BeCdSnSiP4 (I-4) by r2SCAN+D3(BJ) → relative permittivity ε_r (electronic contribution, averaged over directions) 9.780, orientationally averaged refractive index in the long-wavelength limit 3.127
Ba2SiTe4 (P2_1/m) by PBEsol (remark: doubtful) → relative permittivity ε_r (electronic contribution, averaged over directions) 7.803, orientationally averaged refractive index in the long-wavelength limit 2.793
3C-SiC (F-43m), +1.5% shear strain between [110] and [001] by LDA → relative permittivity ε_r (electronic contribution, averaged over directions) 6.968, orientationally averaged refractive index in the long-wavelength limit 2.640; vs lab value: unstrained SiC (3C, F-43m): electronic permittivity 6.5; unstrained SiC (cubic, F-43m): refractive index 2.65 (at 589 nm)
Cu2GaAlS3Se (P1) by PBEsol (remark: doubtful) → relative permittivity ε_r (electronic contribution, averaged over directions) 8.249, orientationally averaged refractive index in the long-wavelength limit 2.872
SrSnO3 (R-3) by r2SCAN+D3(BJ)-ATM → relative permittivity ε_r (electronic contribution, averaged over directions) 3.547, orientationally averaged refractive index in the long-wavelength limit 1.883, n_e − n_o -0.081
MgZn2In2O6 (R3m), +2% biaxial strain in the (11-20) plane by PBEsol (remark: doubtful) → relative permittivity ε_r (electronic contribution, averaged over directions) 4.748, orientationally averaged refractive index in the long-wavelength limit 2.179
Sr2CaSbCl3 (P4/mmm) by LDA → relative permittivity ε_r (electronic contribution, averaged over directions) 4.648, orientationally averaged refractive index in the long-wavelength limit 2.156
hafnium zirconium nitride (HfZr2N4) (Cm) by PBEsol (remark: doubtful) → relative permittivity ε_r (electronic contribution, averaged over directions) 10.66, orientationally averaged refractive index in the long-wavelength limit 3.266
Ti4Pt4In2BiSb (I-4) by PBEsol (remark: doubtful) → relative permittivity ε_r (electronic contribution, averaged over directions) 22.09, orientationally averaged refractive index in the long-wavelength limit 4.700
RbO2Cl (Cmcm) by LDA → relative permittivity ε_r (electronic contribution, averaged over directions) 2.838, orientationally averaged refractive index in the long-wavelength limit 1.685
Mg5TeSe4 (Immm) by PBEsol (remark: doubtful) → relative permittivity ε_r (electronic contribution, averaged over directions) 7.178, orientationally averaged refractive index in the long-wavelength limit 2.679
Ca2SiGeO6 (Fm-3m) by LDA → relative permittivity ε_r (electronic contribution, averaged over directions) 4.020, orientationally averaged refractive index in the long-wavelength limit 2.005, n_e − n_o 0.000
Na4Ag2Br5Cl (Cmmm) by r2SCAN+D3(BJ)-ATM → relative permittivity ε_r (electronic contribution, averaged over directions) 3.349, orientationally averaged refractive index in the long-wavelength limit 1.830
AgCd2InSe2S2 (Fmm2), on the lattice of NaCd2InSe2S2 by r2SCAN (remark: doubtful) → relative permittivity ε_r (electronic contribution, averaged over directions) 6.643, orientationally averaged refractive index in the long-wavelength limit 2.577
barium strontium zirconium oxide (Ba4Sr2ZrO8) (I4/mmm) by PBEsol → relative permittivity ε_r (electronic contribution, averaged over directions) 3.911, orientationally averaged refractive index in the long-wavelength limit 1.978, n_e − n_o 0.004
Mg2CdZnTeSe3 (Pmm2) by PBEsol → relative permittivity ε_r (electronic contribution, averaged over directions) 6.311, orientationally averaged refractive index in the long-wavelength limit 2.512
Zn4SSe3 (P3m1), -1.5% biaxial strain in the (0001) plane by HLE16 → relative permittivity ε_r (electronic contribution, averaged over directions) 4.903, orientationally averaged refractive index in the long-wavelength limit 2.214
In3AlP3As (Amm2), +2.4% biaxial strain in the (010) plane, other dimensions held by r2SCAN (remark: doubtful) → relative permittivity ε_r (electronic contribution, averaged over directions) 9.822, orientationally averaged refractive index in the long-wavelength limit 3.134
Zn5Se3STe (Cm), +1% biaxial strain in the (001) plane by PBEsol (remark: doubtful) → relative permittivity ε_r (electronic contribution, averaged over directions) 7.611, orientationally averaged refractive index in the long-wavelength limit 2.759
BiNbO4 (Cmc21), +0.75% uniaxial strain along [010] by r2SCAN+D3(BJ) → relative permittivity ε_r (electronic contribution, averaged over directions) 5.881, orientationally averaged refractive index in the long-wavelength limit 2.425
La3O4Br (P4/mmm), on the lattice of Ac3O4Br by r2SCAN+D4 → relative permittivity ε_r (electronic contribution, averaged over directions) 3.853, orientationally averaged refractive index in the long-wavelength limit 1.963, n_e − n_o -0.177
Be4Si3CN8 (C2) by PBEsol → relative permittivity ε_r (electronic contribution, averaged over directions) 4.602, orientationally averaged refractive index in the long-wavelength limit 2.145
sodium indium gallium bromide (NaIn2GaBr4) (P2/m) by PBEsol (remark: doubtful) → relative permittivity ε_r (electronic contribution, averaged over directions) 6.046, orientationally averaged refractive index in the long-wavelength limit 2.459
Y2Si2CN6 (Immm) by r2SCAN → relative permittivity ε_r (electronic contribution, averaged over directions) 4.946, orientationally averaged refractive index in the long-wavelength limit 2.224